Simulation summary

Formula; Space group; System; Theory; Ground-state partial charge on hafnium from Bader analysis [e]; Δq_Bader(Hf) relative to the pristine bulk [e]
monoclinic HfO2; P21/c; In on Hf's site next to a vacancy of O, charge +1, on the O site with 3 Hf at 2.04 to 2.14 Å, atom: Hf with 6 O at 2.02 to 2.15 Å, 2.3 Å from the defect; DFT-r2SCAN; 2.61; -0.04